Computed values

When Co3 Ni1 Si8 (R-3m, #166) (ε_biax = +3% in the (0001) plane) is calculated with GFN1-xTB (tight binding), the V/N is 14 Å^3/atom.
When C2 Mo1 Ta1 (P4/mmm, #123) is calculated with PBEsol, the Debye temperature from elastic wave velocities is 620.8 K.
We ran r2SCAN+rVV10 on C4 Ge2 Pb3 Ta3 (P3m1, #156) and found that its calculated energy band gap is 0.0 eV.
We ran PBEsol on ZnGeN2 (R3m) (+1.6% biaxial strain in the (0001) plane) and found that its strain-induced change in total energy is 6.267 meV atom⁻¹ and its half-trace of the in-plane stress tensor (compression negative) is 5.489 GPa.
We ran LDA on ferroelectric orthorhombic hafnia (remark: doubtful: it includes the strain energy of another functional's geometry) and found that its ΔE relative to P21/c is 11.21 meV atom⁻¹.
We ran mBJ on Al1 Ga1 In2 O1 S5 (Cm, #8) (-2.4% uniaxial deformation along [010]) and found that its effective mass of electrons is 0.26 mₑ.
When Al1 In1 O6 Sc2 (R3, #146) (+1.5% biaxial strain parallel to (0001), zero out-of-plane strain) is calculated with PBE (remark: doubtful: it includes the strain energy of another functional's geometry), the strain-induced change in total energy is -19.13 meV atom⁻¹.
When Co4 Ni1 Si10 (R-3m, #166) (applied [1-100]–[0001] shear of +4.5%) is calculated with LDA, the mean density of states in a window of roughly ±0.4 eV centred on E_F is 0.301 states/eV per atom.
When Pd1 Pt1 Sc2 (Fm-3m, #225) is calculated with LDA, the V/N is 17 Å^3/atom.
We ran PET-MAD-S 1.6 (machine-learned potential) on As1 Ga3 Sb2 (P3m1, #156) (+1.2% uniaxial deformation along [1-100]) and found that its V/N is 27 Å^3/atom.
We ran PBEsol on L10 MnGa (remark: without LO-TO splitting) and found that its ω_max(Γ) is 273 cm-1.
When wurtzite cadmium selenide (at a pressure of 2 GPa) is calculated with GLLB-SC, the effective mass of electrons is 0.10 mₑ. Measurements on CdSe (wurtzite, P63mc) at ambient pressure find an electron mass of 0.13 m_e (300 K).
We ran LAK on Li4InVO6 (Cm) (remark: doubtful) and found that its orientationally averaged effective hole mass (harmonic average) is 2.462 mₑ.
When Al3 C4 Zr2 (P6_3/mmc, #194) is calculated with r2SCAN+SOC, the mean density of states in a window of roughly ±0.4 eV centred on E_F is 0.105 states/eV per atom.
When Ag2SiTe3 (Cc) is calculated with PBEsol, the calculated energy band gap is 0.2 eV.
When Al1 As1 In1 P1 (Pmm2, #25) (ε_biax = +1.2% in the (001) plane) is calculated with PET-MAD-S 1.6+D3(BJ) (machine-learned potential), the V/N is 24 Å^3/atom.
When C1 Ge4 Si4 Sn1 (R3m, #160) (at a pressure of 2 GPa) is calculated with PET-MAD-S 1.6 (machine-learned potential), the V/N is 20 Å^3/atom.
When Al1 Th1 (Cmcm, #63) (+3.6% uniaxial deformation along [100]) is calculated with PBEsol, the lowest zone-centre optic mode frequency (negative when imaginary) is 74.97 cm-1.
When rhombohedral ScCuO2 (at a pressure of 3 GPa) is calculated with PBEsol, the effective mass of electrons is 0.63 mₑ.
When B2 Ca1 O6 Sn1 (R-3, #148) is calculated with r2SCAN, the density ρ is 4.147 g/cc, the ⟨d_NN⟩ is 1.547 angstrom, the a is 4.878 angstrom, the unit-cell parameter c is 16.11 angstrom and the mean Ca-site bond distance (CN = 6) is 2.379 angstrom. In the lab, it shows a density of 4.2 g/cm³ (nordenskiöldine, dolomite type, natural mineral) and a = 4.853 Å (nordenskiöldine).
When ordered Hf0.25Zr0.75O2 (C222, #21) is calculated with mBJ, the effective mass of electrons is 0.81 mₑ.
When Pb6SSe2Te3 (C2) (+0.8% biaxial strain in the (100) plane) is calculated with PBE, the longest center-to-vertex distance in the Pb coordination polyhedron is 3.452 angstrom and the perpendicular strain ε_⊥ along the (100) normal is -0.648 %.
When rhombohedral silver bismuth selenide (ε_biax = +1.6% in the (10-10) plane) is calculated with PBE, the strain-induced change in total energy is 2.752 meV atom⁻¹ and the half-trace of the in-plane stress tensor (compression negative) is 1.179 GPa.
When Ce3 Sn1 (Pm-3m, #221) is calculated with LDA, the density ρ is 9.020 g/cc, the ⟨d_NN⟩ is 3.274 angstrom, the a is 4.630 angstrom and the mean Sn-site bond distance (CN = 12) is 3.274 angstrom.